Calculated properties

Formula  Space group  Theory  Remark  Result
K3TaSeS3  R3c  r²SCAN+rVV10  -  energy above competing phases 11 meV/atom
(NO)(B2F7)  P1  r²SCAN+rVV10  -  energy above competing phases -11 meV/atom
GaAl(H2S)BrCl5·H2O  P1  r²SCAN+rVV10  -  energy above competing phases -3 meV/atom
Bi2Nb9O7  I4mm  r²SCAN  -  energy above competing phases 76 meV/atom; states at Fermi level 0.39 per eV per atom
NaLiPbSnBi6  R3m  r²SCAN+rVV10  -  energy above competing phases 56 meV/atom; cohesive energy 2.57 eV/atom; states at Fermi level 0.09 per eV per atom
NaVCl6  C2/c  r²SCAN+rVV10  -  energy above competing phases 39 meV/atom
TlCu2VTe4  Cc  r²SCAN+rVV10  with spin-orbit coupling  energy above competing phases 53 meV/atom
murdochite-type PbCu6O8  -  r²SCAN+U  -  energy above competing phases 22 meV/atom
Cs2W3Mo3Te3Se3  P-6  r²SCAN+rVV10  -  energy above competing phases 16 meV/atom
CsAu3In4  P4/mmm  r²SCAN  with spin-orbit coupling  energy above competing phases 52 meV/atom
K2Na5F  P-3m1  r²SCAN  -  energy above competing phases 52 meV/atom; states at Fermi level 0.40 per eV per atom
Ga8Bi3Sb5  P-4  r²SCAN+rVV10  -  energy above competing phases 6 meV/atom; states at Fermi level 0.00 per eV per atom